## MgAgCsTe2 (space group I-4m2), uniaxial strain ∥ [100]: +3%, transverse dimensions constant
HSE06 results
calculated energy band gap: 2.3 eV

## NaLuBi2O6 (space group R3)
HSE06 results
calculated energy band gap: 1.7 eV

## Bi2O2Te (space group I4/mmm), +1% uniaxial strain along [001]
r²SCAN+D3(BJ) results
remark: doubtful: the gap is so narrow that the bands may be crossed or inverted
calculated energy band gap: 0.1 eV

## Ga6P3SbAs2 (space group Cm)
HSE06 results
calculated energy band gap: 1.0 eV

## tetragonal SiS2 (space group I-42d), ε_biax = +1.6% in the (100) plane, all other strains zero
sX-LDA results
calculated energy band gap: 3.8 eV

## BrCl (space group Cmcm), -1% biaxial strain in the (100) plane
r2SCAN results
calculated energy band gap: 2.2 eV

## TaVN2 (space group P321)
r²SCAN+SOC results
calculated energy band gap: 0.0 eV

## RbICl2 (space group P63/mmc)
DD-RSH-CAM results
calculated energy band gap: 5.8 eV

## AlScPAs (space group R3m), (11-20)-plane biaxial strain: -0.5%
HSE06 results
calculated energy band gap: 1.6 eV

## CoIrSi2 (space group Pmn2_1)
optB88-vdW results
calculated energy band gap: 0.0 eV

## Sc2SeTe2 (space group R-3m), +2.25% shear, axes [1-100] and [11-20]
HSE06 results
calculated energy band gap: 0.7 eV

## InAl4AsSb4 (space group R3m)
SCAN results
remark: doubtful: the gap is so narrow that the bands may be crossed or inverted
calculated energy band gap: 0.1 eV

## GaMn2Ti (space group Fm-3m), (001)-plane biaxial strain: -1.2%
r2SCAN results
remark: doubtful
calculated energy band gap: 0.0 eV

## β-Si3N4, uniaxial strain ∥ [11-20]: -2.25%, transverse dimensions constant
MS1 results
calculated energy band gap: 4.9 eV
experiment: unstrained Si3N4 (amorphous): band gap 5.0 eV (stoichiometric)

## Cd2Hg4Se3S3 (space group P1)
HSEsol results
calculated energy band gap: 0.6 eV

## MgCd2Zn3O6 (space group R3)
HISS results
calculated energy band gap: 3.1 eV